DFT results

We ran RPBE on ruthenium diffusion along the coincidence-site-lattice interface between rhodium (111) and titanium-terminated TiN(111) (16:13 supercell match, relative rotation 13.9°, with the strain (-0.4% and -0.4%) applied to TiN) (remark: the same calculation in r2SCAN missed its lab check; an idealized interface; metastable, as the host can rebuild around the defect) and found that its energy of the pair of substitutional Ru and a vacancy on Rh sites above the most stable state of Ru there is 1.33 eV.